PBEsol on r²SCAN+rVV10 geometries run on unsupported 6-cation-layer Hf₀.₅Zr₀.₅O₂ (001) slab cleaved from the antipolar Pbca phase, hkl relative to a 10.0 Å × 5.2 Å × 5.1 Å cell, alternating Hf and Zr cation planes, unpassivated (remark: not checked against measurements; it may have no barrier to the lower form; only metastable) finished: surface energy (mean of both faces) = 1.77 J/m², energy relative to the bulk monoclinic (P21/c) phase = 524.9 meV per cation, magnitude of the difference between its faces' vacuum levels = 0.00 eV